Simulation summary

According to HSE06, C₁₀H₁₃BrO₂ (P2₁) has a calculated least direct gap of 4.42 eV and a calculated band gap with spin-orbit coupling of 4.39 eV.
According to HSE06, BaWO2F4 (P2/c) has a calculated least direct gap of 5.89 eV, a calculated band gap with spin-orbit coupling of 5.80 eV and a calculated least direct gap with spin-orbit coupling of 5.81 eV.
According to r2SCAN+rVV10, the cesium strontium thulium bromide CsSrTmBr₆ (P312) (remark: 4f levels left out) has a calculated least direct gap of 5.38 eV.
At the r2SCAN+rVV10 level, the lithium indium protactinium selenide LiInPaSe₃ (P2₁/m) shows a calculated least direct gap of 0.64 eV and a calculated band gap with spin-orbit coupling of 0.47 eV.
At the HSE06 level, the magnesium carbide MgC₂ (P4₂/mnm) shows a calculated least direct gap of 3.99 eV and a calculated band gap with spin-orbit coupling of 3.77 eV.
At the HSE06 level, CsYbCoS3 (Cmcm) shows a calculated least direct gap of 2.11 eV.
According to HSE06, the sodium copper protactinium selenide NaCuPaSe₃ (Cmcm) has a calculated least direct gap of 2.12 eV.
At the HSE06 level, Na₃Mg₂P₅O₁₆ (P2/c) shows a calculated least direct gap of 7.00 eV and a calculated band gap with spin-orbit coupling of 6.76 eV.
According to r2SCAN+rVV10, SbCl₂F₅ (P1̄) has a calculated least direct gap of 2.08 eV and a calculated band gap with spin-orbit coupling of 2.01 eV.
According to HSE06, Cs₂MnP₄O₁₂ (P2₁/c) has a calculated least direct gap of 5.71 eV.
At the HSE06 level, the protactinium uranium oxide PaU₂O₈ (Pmma) shows a calculated least direct gap of 2.57 eV.
At the r2SCAN+rVV10 level, C₄H₇CdN₃O₆S (P1̄) shows a calculated least direct gap of 3.32 eV.
At the HSE06 level, C₁₈H₃₃N₃O₅ (P1) shows a calculated least direct gap of 6.29 eV and a calculated band gap with spin-orbit coupling of 6.25 eV.
At the HSE06 level, the lithium silver niobium sulfide Li₂AgNbS₄ (Pmn2₁) shows a calculated least direct gap of 2.84 eV and a calculated band gap with spin-orbit coupling of 2.81 eV.
According to HSE06, Cu(BF4)2 (C2/m) has a calculated least direct gap of 4.65 eV.
According to HSE06, the sodium palladium iridium fluoride Na₂PdIrF₈ (P1̄) has a calculated least direct gap of 2.27 eV.